DFT results

We ran r2SCAN on the (100) surface of SrMg2Sn2 [P4/nmm] (7.1 Å film) and found that its ionization energy is 3.11 eV.

When Mg₂Pd₃Sn (101̄0) [P3̄m1, no. 164] (15.6 Å thick film) is calculated with HSE06, the calculated band gap is 0.00 eV.

When a neutral aluminum vacancy in lithium aluminum selenide [Pna2₁, no. 33] (32-atom host supercell, chemical potentials taken from the elemental phases) is calculated with HSE06, the formation energy is 5.56 eV.

When Ca₂PtAu (010) [Amm2, no. 38] (7.8 Å thick film) is calculated with CHGNet 0.3.0 (machine-learned potential), the surface energy is 0.61 J/m².

We ran DD-PBE0 on a sulfur substitutional on oxygen (4-fold site) in Bi₃InO₆ [R3̄, no. 148] (1/24 substitution) and found that its calculated widest gap near the Fermi level is 3.344 eV and its calculated gap between filled and empty levels is 3.344 eV.

We ran r2SCAN+D3(BJ) on a 2D slab of BiIn₃Te₆ [P2₁/m, no. 11] (2-layer slab) and found that its mean distance to the nearest neighbour is 2.861 Å, its height between the outermost atoms is 23.27 Å and its mean spacing of the layers is 12.48 Å.

We ran LDA on a lead substitutional on antimony (site 2 of 2) in RbSbS₂ [P1̄, no. 2] (dopant: Pb, 12.5%) and found that its net spin moment of the cell is 1 μB and its largest spin moment on one atom is 0.245 μB.

We ran SOGGA on Pt substituting for Au (site 1 of 2) in Ba8RhAu4 [R-3m] (1 in 8) and found that its density of states within about 0.4 eV of the Fermi level is 0.721 states/eV per atom.

When a zirconium substitutional on calcium (7-fold site) in Ca₅Ir₃O₁₂ [P6̄2m, no. 189] (1/10 substitution) is calculated with HSE06 (remark: doubtful: the average over energy may be far from the value at the Fermi level itself, and can even change the other way), the density of states within about 0.4 eV of the Fermi level is 0.294 states/eV per atom.

When Cr₂Hf₂C₃ (001) [C2/m, no. 12] (4.8 Å thick film) is calculated with PBEsol, the surface energy is 2.53 J/m².

We ran HSE06 on TiNi₂Cu (110) [P4/mmm, no. 123] (4.3 Å thick film) and found that its work function is 4.37 eV.

We ran HISS on LaNi4In6 [I-42m] and found that its density of states within about 0.4 eV of the Fermi level is 0.335 states/eV per atom.

When a neutral strontium vacancy in SrAuBi [F4̄3m, no. 216] (24-atom supercell) is calculated with r2SCAN (remark: doubtful: two programs disagree under PBEsol), the mean outward shift of the defect site's first shell of neighbours is -0.699 Å.

We ran r2SCAN+D3(BJ) on Ag2SnTe3 [Cmc21] (remark: doubtful: the gap is so narrow that the bands may be inverted) and found that its hole mass (harmonic mean over directions) is 0.932 m_e.

When RuCoCuAl [F4̄3m, no. 216] is calculated with PBEsol, the lattice constant a is 5.785 Å, the density is 8.595 g/cm³, the mean distance to the nearest neighbour is 2.505 Å and the shortest distance between two atoms is 2.505 Å.

When the (110) surface of MnFeAl2 [Fm-3m] (8.2 Å film) is calculated with optPBE-vdW, the magnetic moment is 0.95 μB per atom.